Simulation summary

[rev-vdW-DF2] surface reaction RhF* + H* = Rh* + HF* on the (111) facet of Rh (remark: the saddle is only one stage's, and another may be higher; DFT didn't follow the whole path): d_TS(Rh-F), breaking bond = 2.05 Å, F-H separation at the saddle point for the nascent bond = 1.41 Å, rigid-slab imaginary frequency at the first-order saddle point, given as a positive number = 544 cm^-1, net atomic Bader charges summed over the adsorbate in the transition state = -0.04 e, zero-point vibrational energy correction to the forward reaction barrier = -0.07 eV
[rev-vdW-DF2] reaction Al(C2H5)3* + RhF6* → Al(C2H5)3F* + RhF5* on the Al/Rh-terminated RhAl(110) surface (remark: the saddle is mainly another motion than the bond's breaking; further bonds break past the saddle): d_TS(Rh-F), breaking bond = 2.31 Å, Al-F separation at the saddle point for the nascent bond = 3.43 Å, rigid-slab imaginary frequency at the first-order saddle point, given as a positive number = 39 cm^-1, net atomic Bader charges summed over the adsorbate in the transition state = -1.85 e
[rev-vdW-DF2] dissociation of adsorbed RhF5 into adsorbed RhF4 and an adsorbed F atom on Si-terminated MnP-type RhSi(011) (axes b < a < c) (remark: the saddle is mainly another motion than the bond's breaking; further bonds break past the saddle): d_TS(Rh-F), breaking bond = 2.19 Å, rigid-slab imaginary frequency at the first-order saddle point, given as a positive number = 32 cm^-1, net atomic Bader charges summed over the adsorbate in the transition state = -2.06 e, zero-point vibrational energy correction to the forward reaction barrier = -0.01 eV